DFT results

r2SCAN on r2SCAN+rVV10 geometries predicts that a surface W atom (bonded to 10 W, and to Ta of the adsorbate; 0.1 Å below the adsorbate-free surface's top heavy atom) beside intact adsorbed TaCl5 on bare W(110) (coverage 0.88 per nm²) (remark: partly dissociated, with a bond stretched by over 18%; at best metastable, as a reacted form is lower) has a Bader atomic charge q(W) in the electronic ground state of -0.15 e and a Bader charge of W with the core hole (hole charge included) of -0.77 e.